Calculated properties

With r²SCAN, we obtain for P at the B position (PB) in hexagonal Pt3B [#182] (1 out of 6) (remark: doubtful) a substitution energy of -0.01 eV.
Calculations on monoclinic SrCa8Mg4 [#12] with r²SCAN yield a density of states within about 0.4 eV of the Fermi level of 0.931 states/eV per atom.
Calculations on the (100) surface plane of tetragonal ZrAu2 [#139] (film 7.1 angstroms in thickness) with GGA-PBEsol yield a work function of 4.15 eV.
Calculations on Sb at the Ge position (SbGe) (site 4 of 12) in monoclinic SnGe6Si [#8] (1 out of 36) with HSE12 yield a density of states within about 0.4 eV of the Fermi level of 0.110 states/eV per atom.
With GGA-PBEsol, we obtain for a slab cut parallel to the (11-20) plane of CuCoS2 (~12 Å thick, indexed on the ordered crystal's axes, outermost Co replaced by Zn) a density of states within about 0.2 eV of the Fermi level of 0.489 states/eV per atom.
Calculations on a neutral Cu vacancy (16-fold site) in Cu5Sn [F-43m] (24-atom cell, Cu-rich) with r²SCAN yield a formation energy of 0.42 eV.
Calculations on the (100) surface plane of tetragonal Sc2S [#129] (film 10.8 angstroms in thickness) with HSE (remark: doubtful: it includes the strain energy of another functional's geometry) yield a surface energy of 1.17 J/m².
Calculations on the (101) surface plane of tetragonal ReCr2O6 [#136] (film 8.0 angstroms in thickness) with r²SCAN yield a magnetic moment of 0.78 μB per atom.
Calculations on TiF [R-3m] with r²SCAN+D3(BJ) yield a volume of 12.9 Å³ per atom.
With GGA-PBEsol, we obtain for the (100) surface plane of tetragonal GaAl4As2Sb3 [#119] (film 8.4 angstroms in thickness) an electron affinity of 4.22 eV.
Calculations on a neutral Zn-on-Pd antisite (ZnPd) (site 2 of 4) in tetragonal Ta2Pd9Zn [#123] (24-atom supercell, referenced to the pure elements) with HSE (remark: doubtful: it includes the strain energy of another functional's geometry) yield a formation energy of 1.68 eV.
Calculations on monoclinic Ba4Bi2S [#12] with PET-OMat-S+D3(BJ) (machine-learned potential) yield a shear modulus (Hill average) of 15.14 GPa, a Young's modulus (Hill average) of 38.12 GPa, a Poisson's ratio (Hill average) of 0.259, a longitudinal speed of sound in a polycrystal of 2.809 km/s, a transverse speed of sound in a polycrystal of 1.601 km/s and an elastic Debye temperature of 154.7 K.
Calculations on the (100) surface plane of tetragonal AuAsO4 [#82] (film 12.1 angstroms in thickness) with r²SCAN yield an electron affinity of 6.21 eV.
Calculations on tetragonal Nb2WMo [#123] with GGA-PBEsol yield a density of states within about 0.4 eV of the Fermi level of 0.644 states/eV per atom.
With r²SCAN, we obtain for Co3Ni2Cu3 [R3m] a density of states within about 0.4 eV of the Fermi level of 0.773 states/eV per atom, a spin polarisation near the Fermi level of -59.39 % and a largest spin moment on one atom of 1.940 μB.
With GGA-PBEsol, we obtain for the (010) surface plane of monoclinic LiCaGaN2 [#14] (film 3.4 angstroms in thickness) an ionization energy of 4.07 eV.